Computed values

[PBEsol] Zn3S2Se (space group P2/m, #10): cell volume per atom = 17.2 Å³/atom
[PET-OMat-S (machine-learned potential)] gamma-TiAl (space group P4/mmm, #123): compression modulus = 110 GPa; vs experiment: TiAl (γ, P4/mmm): bulk modulus = 110 GPa (298 K)
[HSE06@PBE] ordered Sn0.5Ge0.5S (space group Cmc2_1, #36): calculated E_gap = 1.28 eV
[r2SCAN+SOC] TiTa2Nb2N5 (space group C2/m, #12), (010) in-plane biaxial strain of +3%: density of electronic states g(E) within roughly 0.2 eV on either side of the Fermi level = 0.348 states/eV per atom
[PBEsol] Co3PtNi3 (space group R3m), +2% uniaxial strain along [0001]: density of electronic states g(E) within roughly 0.2 eV on either side of the Fermi level = 1.275 states/eV per atom, electron spin polarization in an energy window around E_F = -73.16 %, maximum site-projected spin moment = 1.708 μB, ΔE vs. the undeformed cell = 4.806 meV/atom, σ_uniaxial (tensile > 0) = 6.934 GPa
[HSE06@PBE] GeSi2N4 (space group Pm): calculated lowest direct bandgap = 5.470 eV
[PBEsol] Pd2Si (space group P-62m, #189), uniaxially strained by +2.4% along [1-100], zero transverse strain: density of electronic states g(E) within roughly 0.2 eV on either side of the Fermi level = 0.211 states/eV per atom, ΔE vs. the undeformed cell = 6.381 meV/atom, σ_uniaxial (tensile > 0) = 5.937 GPa
[PBEsol] ordered Sc0.5In0.5N (space group R-3m, #166), uniaxially strained by -2.25% along [0001], zero transverse strain: total (electronic + ionic) dielectric constant = 38.6
[PBEsol] wurtzite AlSb (space group P6_3mc, #186), in the GaSb lattice: G_VRH = 28.54 GPa, Hill Young's modulus E_H = 73.60 GPa, C11 = 100.2 GPa, C12 = 41.41 GPa, C13 = 31.29 GPa; vs experiment: unstrained AlSb (F-43m): shear modulus = 32.5 GPa (isotropic average); unstrained AlSb (zincblende, F-43m): Young's modulus = 79.4 GPa (isotropic polycrystal average)
[PBEsol] BaAlGe (space group P-6m2, #187), (0001) in-plane biaxial strain of +2.25%: cell volume per atom = 28.5 Å³/atom
[PBE] B2 NiMn (space group Pm-3m), -2% biaxial strain in the (001) plane: crystallographic density D_x = 7.574 g/cm^3, average nearest-neighbor distance ⟨d_NN⟩ = 2.531 angstrom, d_min(Mn–first shell) = 2.531 angstrom, longest center-to-vertex distance in the Mn coordination polyhedron = 2.531 angstrom, relative change in the (001) interplanar spacing = 4.130 %
[PBE0@PBE] high quartz (SiO2), (0001) in-plane biaxial strain of -1%: calculated E_gap = 8.22 eV; vs experiment: unstrained SiO2 (phase not stated): band gap = 9.0 eV (300 K)